Calculated properties

monoclinic Rb2K3NaBr6 in C2/m | HSE06 | calculated minimum direct energy gap 5.48 eV | calculated band gap with SOC 5.32 eV | calculated lowest direct energy gap with spin–orbit effects 5.32 eV
orthorhombic TlSO3F in Pnma | HSE06 | calculated minimum direct energy gap 6.26 eV | calculated band gap with SOC 5.89 eV | calculated lowest direct energy gap with spin–orbit effects 6.00 eV